Relaxed structures from a DFT study of V at the Σ3 (111)[1-10] symmetric tilt grain boundary in bcc Mo

They can include metastable forms and reference structures, such as a clean host or a free molecule. Learned potentials proposed many of the starting structures, and made any amorphous part.

A slab (119 Mo and 1 V atoms), relaxed in r2SCAN with the first 20 atoms held:
120
Lattice="8.9117 0 0 4.4559 7.7178 0 0 0 39.11" pbc="T T F"
Mo 5.629 3.098 18.113
Mo 10.085 3.098 18.113
Mo 7.857 6.957 18.113
Mo 12.313 6.957 18.113
Mo 1.177 0.522 18.783
Mo 5.633 0.522 18.783
Mo 3.405 4.381 18.783
Mo 7.861 4.381 18.783
Mo 3.335 1.945 20.019
Mo 7.791 1.945 20.019
Mo 5.563 5.804 20.019
Mo 10.019 5.804 20.019
Mo 1.04 0.786 21.205
Mo 5.496 0.786 21.205
Mo 3.268 4.644 21.205
Mo 7.724 4.644 21.205
Mo 5.498 3.351 21.928
Mo 9.954 3.351 21.928
Mo 7.726 7.21 21.928
Mo 12.182 7.21 21.928
Mo 3.404 1.798 6.502
Mo 7.86 1.798 6.502
Mo 5.632 5.657 6.502
Mo 10.088 5.657 6.502
Mo 5.633 3.089 7.222
Mo 10.088 3.089 7.222
Mo 7.861 6.948 7.222
Mo 12.316 6.948 7.222
Mo 1.177 0.515 7.932
Mo 5.633 0.515 7.931
Mo 3.405 4.374 7.931
Mo 7.861 4.374 7.932
Mo 3.405 1.803 8.952
Mo 7.861 1.803 8.952
Mo 5.633 5.662 8.952
Mo 10.089 5.662 8.952
Mo 5.633 3.089 9.841
Mo 10.089 3.089 9.841
Mo 7.861 6.947 9.841
Mo 12.317 6.947 9.841
Mo 1.177 0.518 10.788
Mo 5.633 0.518 10.788
Mo 3.405 4.377 10.788
Mo 7.861 4.377 10.788
Mo 3.405 1.805 11.69
Mo 7.861 1.805 11.69
Mo 5.633 5.664 11.69
Mo 10.089 5.664 11.69
Mo 5.634 3.088 12.614
Mo 10.089 3.088 12.614
Mo 7.862 6.947 12.614
Mo 12.317 6.947 12.614
Mo 1.178 0.516 13.51
Mo 5.634 0.516 13.51
Mo 3.406 4.375 13.51
Mo 7.862 4.375 13.51
Mo 3.406 1.8 14.419
Mo 7.862 1.8 14.419
Mo 5.634 5.659 14.419
Mo 10.09 5.659 14.419
Mo 5.635 3.089 15.319
Mo 10.091 3.089 15.319
Mo 7.863 6.948 15.319
Mo 12.319 6.948 15.319
Mo 1.176 0.524 16.219
Mo 5.631 0.524 16.22
Mo 3.404 4.383 16.22
Mo 7.859 4.383 16.219
Mo 3.407 1.802 17.153
Mo 7.863 1.802 17.153
Mo 5.635 5.66 17.153
Mo 10.091 5.66 17.153
Mo 3.266 2.073 22.865
Mo 7.722 2.073 22.865
Mo 5.494 5.932 22.865
Mo 9.95 5.933 22.866
Mo 1.042 0.782 23.801
Mo 5.497 0.782 23.8
Mo 3.27 4.641 23.8
Mo 7.726 4.641 23.8
Mo 5.494 3.359 24.684
Mo 9.95 3.359 24.683
Mo 7.721 7.218 24.683
Mo 12.178 7.218 24.683
Mo 3.268 2.072 25.588
Mo 7.72 2.072 25.588
Mo 5.494 5.927 25.588
Mo 9.95 5.929 25.588
Mo 1.039 0.783 26.494
Mo 5.495 0.783 26.493
Mo 3.266 4.642 26.494
Mo 7.723 4.642 26.493
Mo 5.495 3.357 27.429
Mo 9.951 3.356 27.407
Mo 7.721 7.217 27.406
Mo 12.18 7.217 27.406
Mo 3.277 2.077 28.326
Mo 7.712 2.077 28.326
Mo 5.495 5.919 28.326
Mo 9.95 5.93 28.327
Mo 1.039 0.783 29.247
Mo 5.495 0.791 29.252
Mo 3.275 4.637 29.252
Mo 7.715 4.637 29.252
Mo 9.951 3.353 30.142
Mo 7.721 7.215 30.142
Mo 12.181 7.215 30.142
V 5.495 3.355 30.156
Mo 3.291 2.081 31.133
Mo 7.699 2.081 31.132
Mo 5.495 5.899 31.132
Mo 9.951 5.926 31.15
Mo 1.039 0.782 31.855
Mo 5.495 0.78 31.857
Mo 3.266 4.642 31.857
Mo 7.724 4.642 31.857
Mo 5.495 3.351 32.539
Mo 9.951 3.341 32.589
Mo 7.716 7.213 32.589
Mo 12.186 7.213 32.589

A slab (119 Mo and 1 V atoms), relaxed in r2SCAN with the first 20 atoms held:
120
Lattice="8.9117 0 0 4.4559 7.7178 0 0 0 39.11" pbc="T T F"
Mo 5.629 3.098 18.113
Mo 10.085 3.098 18.113
Mo 7.857 6.957 18.113
Mo 12.313 6.957 18.113
Mo 1.177 0.522 18.783
Mo 5.633 0.522 18.783
Mo 3.405 4.381 18.783
Mo 7.861 4.381 18.783
Mo 3.335 1.945 20.019
Mo 7.791 1.945 20.019
Mo 5.563 5.804 20.019
Mo 10.019 5.804 20.019
Mo 1.04 0.786 21.205
Mo 5.496 0.786 21.205
Mo 3.268 4.644 21.205
Mo 7.724 4.644 21.205
Mo 5.498 3.351 21.928
Mo 9.954 3.351 21.928
Mo 7.726 7.21 21.928
Mo 12.182 7.21 21.928
Mo 3.363 1.776 6.517
Mo 7.902 1.776 6.517
Mo 5.633 5.707 6.517
Mo 10.089 5.66 6.508
Mo 5.633 3.092 7.216
Mo 10.089 3.079 7.24
Mo 7.849 6.956 7.242
Mo 12.328 6.956 7.242
Mo 5.633 0.52 7.945
Mo 3.405 4.376 7.944
Mo 7.861 4.377 7.944
V 1.177 0.521 7.968
Mo 3.395 1.799 8.954
Mo 7.871 1.799 8.954
Mo 5.633 5.676 8.954
Mo 10.089 5.664 8.953
Mo 5.633 3.091 9.825
Mo 10.089 3.081 9.848
Mo 7.853 6.954 9.849
Mo 12.326 6.955 9.849
Mo 1.177 0.519 10.792
Mo 5.633 0.519 10.789
Mo 3.405 4.378 10.788
Mo 7.862 4.378 10.788
Mo 3.411 1.809 11.69
Mo 7.856 1.809 11.69
Mo 5.633 5.66 11.69
Mo 10.089 5.665 11.69
Mo 5.634 3.09 12.612
Mo 10.09 3.092 12.616
Mo 7.863 6.948 12.616
Mo 12.316 6.948 12.616
Mo 1.178 0.517 13.501
Mo 5.634 0.517 13.509
Mo 3.405 4.377 13.509
Mo 7.863 4.377 13.509
Mo 3.406 1.801 14.42
Mo 7.863 1.801 14.42
Mo 5.635 5.661 14.42
Mo 10.09 5.661 14.42
Mo 5.635 3.09 15.319
Mo 10.091 3.088 15.318
Mo 7.861 6.95 15.318
Mo 12.32 6.95 15.318
Mo 1.176 0.525 16.221
Mo 5.632 0.525 16.22
Mo 3.403 4.384 16.219
Mo 7.86 4.383 16.219
Mo 3.407 1.802 17.153
Mo 7.863 1.802 17.153
Mo 5.635 5.661 17.153
Mo 10.091 5.661 17.152
Mo 3.266 2.073 22.866
Mo 7.722 2.073 22.866
Mo 5.494 5.932 22.865
Mo 9.95 5.932 22.866
Mo 1.042 0.782 23.799
Mo 5.498 0.782 23.8
Mo 3.27 4.641 23.8
Mo 7.726 4.641 23.8
Mo 5.494 3.359 24.684
Mo 9.95 3.359 24.684
Mo 7.722 7.218 24.684
Mo 12.178 7.218 24.684
Mo 3.266 2.071 25.587
Mo 7.722 2.071 25.587
Mo 5.494 5.93 25.587
Mo 9.95 5.93 25.587
Mo 1.039 0.783 26.494
Mo 5.495 0.783 26.494
Mo 3.267 4.642 26.494
Mo 7.723 4.642 26.494
Mo 5.495 3.358 27.411
Mo 9.951 3.358 27.411
Mo 7.723 7.217 27.411
Mo 12.179 7.217 27.411
Mo 3.267 2.072 28.325
Mo 7.722 2.072 28.325
Mo 5.495 5.931 28.325
Mo 9.95 5.931 28.325
Mo 1.039 0.783 29.259
Mo 5.495 0.783 29.259
Mo 3.267 4.642 29.259
Mo 7.723 4.642 29.259
Mo 5.495 3.356 30.152
Mo 9.951 3.356 30.152
Mo 7.723 7.215 30.152
Mo 12.179 7.215 30.152
Mo 3.267 2.067 31.158
Mo 7.723 2.067 31.158
Mo 5.495 5.926 31.158
Mo 9.951 5.926 31.159
Mo 1.039 0.783 31.882
Mo 5.495 0.783 31.882
Mo 3.267 4.641 31.882
Mo 7.723 4.641 31.882
Mo 5.495 3.35 32.606
Mo 9.951 3.35 32.606
Mo 7.723 7.209 32.606
Mo 12.179 7.209 32.606

A slab (119 Mo and 1 V atoms, net moment 1 μB), relaxed in r2SCAN with the first 20 atoms held:
120
Lattice="8.9117 0 0 4.4559 7.7178 0 0 0 39.11" pbc="T T F"
Mo 5.629 3.098 18.113
Mo 10.085 3.098 18.113
Mo 7.857 6.957 18.113
Mo 12.313 6.957 18.113
Mo 1.177 0.522 18.783
Mo 5.633 0.522 18.783
Mo 3.405 4.381 18.783
Mo 7.861 4.381 18.783
Mo 3.335 1.945 20.019
Mo 7.791 1.945 20.019
Mo 5.563 5.804 20.019
Mo 10.019 5.804 20.019
Mo 1.04 0.786 21.205
Mo 5.496 0.786 21.205
Mo 3.268 4.644 21.205
Mo 7.724 4.644 21.205
Mo 5.498 3.351 21.928
Mo 9.954 3.351 21.928
Mo 7.726 7.21 21.928
Mo 12.182 7.21 21.928
Mo 3.405 1.801 6.502
Mo 7.861 1.801 6.502
Mo 5.633 5.66 6.502
Mo 10.089 5.66 6.502
Mo 5.633 3.092 7.222
Mo 10.089 3.092 7.222
Mo 7.861 6.951 7.222
Mo 12.317 6.951 7.222
Mo 1.177 0.517 7.932
Mo 5.633 0.517 7.931
Mo 3.405 4.376 7.931
Mo 7.861 4.376 7.931
Mo 3.405 1.805 8.953
Mo 7.861 1.805 8.953
Mo 5.633 5.664 8.953
Mo 10.089 5.664 8.953
Mo 5.633 3.091 9.841
Mo 10.089 3.091 9.841
Mo 7.861 6.95 9.841
Mo 12.317 6.95 9.841
Mo 1.178 0.52 10.788
Mo 5.634 0.52 10.788
Mo 3.406 4.379 10.788
Mo 7.861 4.379 10.788
Mo 3.405 1.807 11.691
Mo 7.862 1.807 11.691
Mo 5.633 5.666 11.691
Mo 10.089 5.666 11.69
Mo 5.634 3.09 12.614
Mo 10.09 3.09 12.614
Mo 7.862 6.949 12.614
Mo 12.318 6.949 12.614
Mo 1.178 0.517 13.51
Mo 5.634 0.517 13.509
Mo 3.406 4.376 13.51
Mo 7.862 4.376 13.51
Mo 3.407 1.802 14.419
Mo 7.862 1.802 14.419
Mo 5.635 5.66 14.419
Mo 10.09 5.661 14.419
Mo 5.635 3.09 15.319
Mo 10.091 3.09 15.32
Mo 7.863 6.949 15.32
Mo 12.319 6.949 15.32
Mo 1.176 0.524 16.219
Mo 5.632 0.525 16.22
Mo 3.404 4.384 16.22
Mo 7.86 4.384 16.22
Mo 3.407 1.802 17.153
Mo 7.863 1.802 17.153
Mo 5.635 5.661 17.153
Mo 10.091 5.661 17.153
Mo 3.265 2.073 22.862
Mo 7.722 2.073 22.862
Mo 5.494 5.933 22.862
Mo 9.95 5.933 22.864
Mo 1.042 0.782 23.801
Mo 5.498 0.781 23.8
Mo 3.269 4.641 23.8
Mo 7.726 4.641 23.8
Mo 5.494 3.359 24.677
Mo 9.95 3.359 24.681
Mo 7.721 7.218 24.682
Mo 12.178 7.218 24.682
Mo 3.27 2.074 25.588
Mo 7.718 2.074 25.588
Mo 5.494 5.926 25.588
Mo 9.95 5.93 25.589
Mo 1.039 0.784 26.491
Mo 5.495 0.785 26.493
Mo 3.268 4.642 26.493
Mo 7.722 4.642 26.493
Mo 5.495 3.358 27.425
Mo 9.951 3.356 27.409
Mo 7.721 7.218 27.409
Mo 12.181 7.218 27.409
Mo 3.264 2.07 28.319
Mo 7.725 2.07 28.32
Mo 5.495 5.934 28.32
Mo 9.951 5.931 28.326
Mo 1.039 0.783 29.259
Mo 5.495 0.775 29.259
Mo 3.26 4.647 29.258
Mo 7.73 4.647 29.258
Mo 5.495 3.356 30.142
Mo 7.714 7.22 30.15
Mo 12.188 7.22 30.15
Mo 9.951 3.347 30.15
Mo 9.951 5.927 31.144
Mo 3.286 2.079 31.151
Mo 7.704 2.079 31.152
Mo 5.495 5.905 31.153
Mo 1.039 0.784 31.878
Mo 5.495 0.769 31.868
Mo 3.256 4.648 31.867
Mo 7.735 4.648 31.868
Mo 9.951 3.338 32.604
V 5.495 3.352 32.581
Mo 7.711 7.217 32.603
Mo 12.191 7.217 32.603

A slab (120 Mo and 1 V atoms, net moment 1 μB), relaxed in r2SCAN with the first 20 atoms held:
121
Lattice="8.9117 0 0 4.4559 7.7178 0 0 0 39.11" pbc="T T F"
Mo 5.629 3.098 18.113
Mo 10.085 3.098 18.113
Mo 7.857 6.957 18.113
Mo 12.313 6.957 18.113
Mo 1.177 0.522 18.783
Mo 5.633 0.522 18.783
Mo 3.405 4.381 18.783
Mo 7.861 4.381 18.783
Mo 3.335 1.945 20.019
Mo 7.791 1.945 20.019
Mo 5.563 5.804 20.019
Mo 10.019 5.804 20.019
Mo 1.04 0.786 21.205
Mo 5.496 0.786 21.205
Mo 3.268 4.644 21.205
Mo 7.724 4.644 21.205
Mo 5.498 3.351 21.928
Mo 9.954 3.351 21.928
Mo 7.726 7.21 21.928
Mo 12.182 7.21 21.928
V 3.402 4.373 5.722
Mo 3.404 1.83 6.441
Mo 5.605 5.645 6.437
Mo 10.113 5.646 6.437
Mo 7.859 1.802 6.452
Mo 5.65 3.08 7.196
Mo 10.07 3.079 7.197
Mo 7.86 6.947 7.222
Mo 12.316 6.967 7.195
Mo 1.193 0.505 7.964
Mo 5.616 0.505 7.964
Mo 7.86 4.392 7.964
Mo 3.404 4.375 8.079
Mo 3.405 1.813 8.944
Mo 7.86 1.802 8.938
Mo 5.623 5.656 8.943
Mo 10.098 5.657 8.943
Mo 7.86 6.948 9.85
Mo 5.647 3.08 9.864
Mo 10.074 3.08 9.864
Mo 12.316 6.965 9.864
Mo 1.18 0.514 10.782
Mo 5.629 0.515 10.782
Mo 3.405 4.375 10.817
Mo 7.861 4.38 10.783
Mo 3.405 1.802 11.696
Mo 7.861 1.804 11.704
Mo 5.633 5.663 11.695
Mo 10.088 5.663 11.695
Mo 5.641 3.083 12.609
Mo 10.081 3.082 12.609
Mo 7.861 6.946 12.613
Mo 12.317 6.956 12.609
Mo 1.18 0.514 13.515
Mo 5.632 0.513 13.516
Mo 3.406 4.374 13.512
Mo 7.862 4.376 13.516
Mo 3.406 1.802 14.419
Mo 7.862 1.8 14.424
Mo 5.633 5.657 14.419
Mo 10.091 5.657 14.419
Mo 5.634 3.088 15.328
Mo 10.091 3.088 15.328
Mo 7.862 6.947 15.327
Mo 12.318 6.947 15.328
Mo 1.178 0.522 16.22
Mo 5.629 0.522 16.22
Mo 3.404 4.383 16.225
Mo 7.859 4.384 16.221
Mo 3.407 1.801 17.158
Mo 7.863 1.801 17.158
Mo 5.635 5.66 17.157
Mo 10.091 5.66 17.157
Mo 3.266 2.073 22.866
Mo 7.722 2.073 22.866
Mo 5.494 5.932 22.865
Mo 9.95 5.932 22.865
Mo 1.042 0.781 23.8
Mo 5.497 0.781 23.8
Mo 3.27 4.64 23.799
Mo 7.726 4.64 23.8
Mo 5.494 3.358 24.684
Mo 9.949 3.358 24.684
Mo 7.722 7.217 24.684
Mo 12.178 7.217 24.684
Mo 3.266 2.07 25.587
Mo 7.722 2.07 25.587
Mo 5.494 5.929 25.587
Mo 9.95 5.929 25.587
Mo 1.039 0.782 26.494
Mo 5.495 0.782 26.494
Mo 3.267 4.641 26.494
Mo 7.723 4.641 26.494
Mo 5.495 3.356 27.411
Mo 9.951 3.356 27.411
Mo 7.723 7.215 27.411
Mo 12.179 7.215 27.411
Mo 3.267 2.07 28.324
Mo 7.723 2.07 28.324
Mo 5.495 5.929 28.324
Mo 9.95 5.929 28.324
Mo 1.039 0.781 29.259
Mo 5.495 0.781 29.259
Mo 3.267 4.64 29.259
Mo 7.723 4.64 29.259
Mo 5.495 3.354 30.152
Mo 9.951 3.354 30.152
Mo 7.723 7.213 30.152
Mo 12.179 7.213 30.152
Mo 3.267 2.065 31.159
Mo 7.723 2.065 31.159
Mo 5.495 5.924 31.159
Mo 9.951 5.924 31.159
Mo 1.039 0.78 31.882
Mo 5.495 0.78 31.882
Mo 3.267 4.639 31.882
Mo 7.723 4.639 31.882
Mo 5.495 3.348 32.606
Mo 9.951 3.348 32.606
Mo 7.723 7.206 32.606
Mo 12.179 7.206 32.606
